Computed values

| Formula | Symmetry | Theory | Remark | Energy of mixing from In2SbSe and In2BiSe in the P4/mmm structure [meV/atom] |
|---|---|---|---|---|
| In6Bi2SbSe3 | C2/m | BEEF-vdW | doubtful: the cell and its end members may not have kept one structure | 0.246 |